Simulation summary

| Crystal | System | Method | Remark | NQCC C_Q for ¹⁷O [MHz] |
|---|---|---|---|---|
| amorphous multicomponent oxide with In, Ga and Zn cations in a mole ratio of 2:1:1 | O atom (bonded to 2 In and 2 Zn at 2.08 to 2.22 Å), sample 2, generated by quenching, no defect introduced | r2SCAN with semicore states | such values missed their lab check; a learned potential made the glass | 2.05 |